Relaxed structures from a DFT study of a free-standing 0.64 nm diameter [100] nanowire of PdSi (Pnma); 12 atoms per repeat

They can include metastable forms, forms that only their symmetry keeps from distorting, and reference structures, such as a clean host or a free molecule. Many lattices were held, and may come from another functional.

A wire (6 Pd and 6 Si atoms), relaxed in PBEsol:
12
Lattice="5.5894 0 0 0 17.1 0 0 -8.55 14.809" pbc="T F F"
Pd 0.129 4.275 4.785
Pd 2.969 4.275 5.224
Si 4.525 2.679 6.024
Si 4.525 5.871 6.024
Si 1.234 4.275 6.849
Pd 2.704 2.547 7.582
Pd 2.704 6.003 7.582
Pd 5.517 2.797 8.202
Pd 5.517 5.753 8.202
Si 3.775 4.275 8.867
Si 1.763 3.055 9.756
Si 1.763 5.495 9.756

A wire (6 Pd and 6 Si atoms), relaxed in r2SCAN:
12
Lattice="5.5894 0 0 0 17.1 0 0 -8.55 14.809" pbc="T F F"
Pd 0.123 4.275 4.757
Pd 2.984 4.275 5.231
Si 4.541 2.651 6.015
Si 4.541 5.899 6.015
Si 1.205 4.275 6.833
Pd 2.696 2.553 7.572
Pd 2.696 5.997 7.572
Pd 5.508 2.793 8.215
Pd 5.508 5.757 8.215
Si 3.761 4.275 8.885
Si 1.782 3.058 9.771
Si 1.782 5.492 9.771
